Simulation summary

We ran r2SCAN+rVV10 with HSE06 band edges on an orthorhombic Si₂N₂O(100)/tetragonal BaCu₂O₂(100) junction and found that its valence band offset (Si₂N₂O relative to BaCu₂O₂) is -3.24 eV and its conduction band offset (Si₂N₂O relative to BaCu₂O₂) is 0.827 eV.
We ran r2SCAN+rVV10 with HSE06 band edges on a rhombohedral GeSb₂Te₄(0001)/trigonal SrMg₂Bi₂(0001) junction and found that its valence band offset (GeSb₂Te₄ relative to SrMg₂Bi₂) is -0.900 eV and its conduction band offset (GeSb₂Te₄ relative to SrMg₂Bi₂) is -1.24 eV.
When I-42d SiO2(110) on Pmc21 InGaN2(010) [wurtzite (10-10)] is calculated with r2SCAN+rVV10 with HSE06 band edges, the valence band offset (SiO₂ relative to InGaN₂) is -2.97 eV and the conduction band offset (SiO₂ relative to InGaN₂) is 3.27 eV.
When a cubic CdTe(110)/tetragonal AgGaSe₂(101) junction is calculated with r2SCAN+rVV10 with HSE06 band edges, the valence band offset (CdTe relative to AgGaSe₂) is 0.365 eV and the conduction band offset (CdTe relative to AgGaSe₂) is 0.268 eV.
When a half-Heusler YNiSb(100)/cubic CsH(100) junction is calculated with r2SCAN+rVV10 with HSE06 band edges, the valence band offset (YNiSb relative to CsH) is 3.19 eV and the conduction band offset (YNiSb relative to CsH) is 0.370 eV.
We ran r2SCAN+rVV10 with HSE06 band edges on a cubic PbTiO₃(110)/orthorhombic Au₂O₃(110) junction and found that its valence band offset (PbTiO₃ relative to Au₂O₃) is -0.0330 eV and its conduction band offset (PbTiO₃ relative to Au₂O₃) is 0.173 eV.
When a CsCl-type TlCl(100)/orthorhombic GeS(001) junction is calculated with r2SCAN+rVV10 with HSE06 band edges, the valence band offset (TlCl relative to GeS) is -0.391 eV and the conduction band offset (TlCl relative to GeS) is 0.186 eV.
We ran r2SCAN+rVV10 with HSE06 band edges on Fddd Sc2Se3(001) on Fm-3m CaF2(110) and found that its valence band offset (Sc₂Se₃ relative to CaF₂) is 5.20 eV and its conduction band offset (Sc₂Se₃ relative to CaF₂) is -3.04 eV.
When a hexagonal NaO(101̄0)/cubic RbBr(110) junction is calculated with r2SCAN+rVV10 with HSE06 band edges, the valence band offset (NaO relative to RbBr) is 1.40 eV and the conduction band offset (NaO relative to RbBr) is 0.0163 eV.
When Fm-3m ZrO2(110) on F-43m InP(110) is calculated with r2SCAN+rVV10 with HSE06 band edges, the valence band offset (ZrO₂ relative to InP) is -2.57 eV and the conduction band offset (ZrO₂ relative to InP) is 1.04 eV.
We ran r2SCAN+rVV10 with HSE06 band edges on a trigonal CdAs₂O₆(101̄0)/InSe(0001) (P6̄m2) junction and found that its valence band offset (CdAs₂O₆ relative to InSe) is -3.73 eV and its conduction band offset (CdAs₂O₆ relative to InSe) is -0.608 eV.
We ran r2SCAN+rVV10 with HSE06 band edges on a cubic Na₂Se(110)/tetragonal CuGaSe₂(110) junction, coincidence cell 2 and found that its valence band offset (Na₂Se relative to CuGaSe₂) is -1.12 eV and its conduction band offset (Na₂Se relative to CuGaSe₂) is 0.467 eV.